DFT results

Task: estimate the r2SCAN + spin-orbit coupling result for AgCu<sub>2</sub>SbSe<sub>4</sub> (I-42m) (remark: The undoped crystal's own electrons and holes change the coefficient by 10 μV/K or more up to 10²⁰ per cm³ at 300 K, up to 10²⁰ at 600 K and up to 10²¹ at 900 K, and the second set's often at heavier doping and lower temperature too. Those values, of which some even have their sign reversed, hang on the overlap, and on giving electrons and holes the same relaxation time. r2SCAN can close a real gap).
Answer: intrinsic Seebeck coefficient at room temperature with DOS scattering -52 uV/K, intrinsic Seebeck coefficient at 600 K with DOS scattering -39 uV/K and intrinsic Seebeck coefficient at 900 K with DOS scattering -22 uV/K

Task: estimate the HSE06 + spin-orbit coupling result for BaCuSb (P63/mmc).
Answer: intrinsic Seebeck coefficient at room temperature with DOS scattering 76 uV/K, intrinsic Seebeck coefficient at 600 K with DOS scattering 68 uV/K and intrinsic Seebeck coefficient at 900 K with DOS scattering 60 uV/K